An O atom (bonded to 4 In; to 3 In without the defect; 3.47 Å from the defect) at an O vacancy with one H 3.7 Å away (charge -1; as H on metal; the missing O was bonded to 2 In and 2 Zn; the metals nearest to the vacant site are Zn at 1.8 Å, In at 2.0 Å, Zn at 2.3 Å, In at 2.7 Å and In at 3.4 Å) in amorphous phase of In-Ga-Zn-O with 5:1:6 cation stoichiometry was studied in HSE06 on r2SCAN geometries (remark: such values missed their lab check; a learned potential made the glass; it may ionize in a larger cell; metals trap two of the electrons, and in HSE06 such forms are almost never as stable as charge +1), where its ¹⁷O C_Q equals 2.94 MHz.

An O atom (bonded to 1 Ga and 3 Zn; 3.87 Å from the defect) at an O vacancy with one H 2.8 Å away (charge -1; as H on metal; the missing O was bonded to 1 Ga and 2 Zn; the metals nearest to the vacant site are Zn at 1.5 Å, Ga at 1.6 Å, Zn at 1.9 Å, Zn at 3.2 Å and Zn at 3.5 Å) in amorphous Ga-Zn oxide (Ga:Zn = 1:5) was studied in r²SCAN (remark: such values missed their lab check; a learned potential made the glass; metals trap two of the electrons, and in HSE06 such forms are almost never as stable as charge +1), where its ¹⁷O C_Q equals 2.68 MHz and its quadrupole asymmetry parameter η equals 0.82.

An O atom (bonded to 2 Ga and 1 Zn at 1.81 to 1.94 Å) in a-Ga-Zn-O (cation ratio Ga:Zn = 1:1) (melt-quench model no. 3, without defects) was studied in LAK on r2SCAN geometries (remark: such values missed their lab check; a learned potential made the glass), where its ¹⁷O C_Q equals -4.27 MHz.

An O atom (bonded to 2 In, 1 Ga and 1 Zn at 1.89 to 2.25 Å) in amorphous phase of In-Ga-Zn-O with 2:1:3 cation stoichiometry (melt-quench model no. 4, without defects) was studied in r2SCAN with semicore states (remark: such values missed their lab check; a learned potential made the glass), where its ¹⁷O C_Q equals -4.10 MHz.

Within LAK on r2SCAN geometries, an O atom (bonded to 3 In; 3.38 Å from the defect) at an O vacancy (charge 0; the missing O was bonded to 3 In; nearest metals In at 1.5 Å, In at 2.3 Å, In at 2.8 Å, In at 3.8 Å and In at 3.9 Å) in amorphous phase of In-Ga-Zn-O with 4:1:1 cation stoichiometry (remark: such values missed their lab check; a learned potential made the glass; includes a lasting rearrangement of the glass) is found to have a ¹⁷O C_Q of 2.03 MHz.

Within r²SCAN, an O atom (of a hydroxyl; neighbours Zn at 2.00 Å (which has 4 O), Zn at 2.06 Å (4 O), Zn at 2.11 Å (4 O); H at 0.987 Å; 0.99 Å from the defect) at interstitial H (charge +1; as a hydroxyl; nearest metals Zn at 2.4 Å, Zn at 2.4 Å, Zn at 2.7 Å, In at 2.8 Å and Ga at 2.9 Å) in low-density non-crystalline InGaZnO₄ (mass density 5.24 g/cm³) (remark: such values missed their lab check; a learned potential made the glass; includes a lasting rearrangement of the glass) is found to have a ¹⁷O C_Q of -4.84 MHz and a quadrupole asymmetry parameter η of 0.51.

Within r²SCAN, an O atom (bonded to 1 In, 2 Ga and 1 Zn; to 2 Ga and 1 Zn without the defect; 3.31 Å from the defect) at an O vacancy (charge 0; the missing O was bonded to 2 Ga and 1 Zn; nearest metals Ga at 1.7 Å, Ga at 1.7 Å, Zn at 2.8 Å, Ga at 3.2 Å and Ga at 3.3 Å) in amorphous phase of In-Ga-Zn-O with 1:3:2 cation stoichiometry (remark: such values missed their lab check; a learned potential made the glass) is found to have a ¹⁷O C_Q of -3.15 MHz and a quadrupole asymmetry parameter η of 0.66.

Within HSE06 on r2SCAN geometries, an O atom (bonded to 2 In, 1 Ga and 1 Zn; 2.69 Å from the defect) at an O vacancy (charge +2; the missing O was bonded to 2 In, 1 Ga and 1 Zn; nearest metals Zn at 2.0 Å, Ga at 2.5 Å, In at 2.6 Å, In at 2.7 Å and Ga at 2.8 Å) in amorphous In-Ga-Zn oxide (In:Ga:Zn = 2:1:2) (remark: such values missed their lab check; a learned potential made the glass) is found to have a ¹⁷O C_Q of -3.07 MHz.

Within r²SCAN, an O atom (bonded to 4 Zn; 2.98 Å from the defect) at interstitial H (charge +1; as a hydroxyl; nearest metals Zn at 2.2 Å, Zn at 2.4 Å, Zn at 2.4 Å, Zn at 2.7 Å and In at 2.7 Å) in amorphous In-Zn oxide (In:Zn = 1:5) (remark: such values missed their lab check; a learned potential made the glass; includes a lasting rearrangement of the glass; the sign means little, as η is near 1) is found to have a ¹⁷O C_Q of -1.30 MHz and a quadrupole asymmetry parameter η of 0.97.

An O atom (bonded to 1 In and 2 Ga; 3.87 Å from the defect) at interstitial H (charge -1; as a hydroxyl; nearest metals Ga at 2.2 Å, Zn at 2.4 Å, Zn at 2.5 Å, Ga at 2.5 Å and Zn at 2.6 Å) in amorphous phase of In-Ga-Zn-O with 1:2:1 cation stoichiometry was studied in HSE06 on r2SCAN geometries (remark: such values missed their lab check; a learned potential made the glass; metals trap two of the electrons, and in HSE06 such forms are almost never as stable as charge +1; includes a lasting rearrangement of the glass), where its ¹⁷O C_Q equals 5.42 MHz.

Within HSE06 on r2SCAN geometries, an O atom (bonded to 1 Ga and 2 Zn; 3.44 Å from the defect) at an O vacancy with one H 3.9 Å away (charge -1; as H on metal; the missing O was bonded to 4 Zn; the metals nearest to the vacant site are Zn at 1.6 Å, Zn at 1.8 Å, Zn at 1.9 Å, Zn at 2.1 Å and Zn at 2.9 Å) in a-Ga-Zn-O (cation ratio Ga:Zn = 1:2) (remark: such values missed their lab check; a learned potential made the glass; it may ionize in a larger cell; metals trap two of the electrons, and in HSE06 such forms are almost never as stable as charge +1) is found to have a ¹⁷O C_Q of 4.05 MHz.

An O atom (bonded to 2 In and 2 Zn at 1.98 to 2.15 Å) in amorphous phase of In-Ga-Zn-O with 3:2:1 cation stoichiometry (melt-quench model no. 5, without defects) was studied in LAK on r2SCAN geometries (remark: such values missed their lab check; a learned potential made the glass), where its ¹⁷O C_Q equals -1.72 MHz.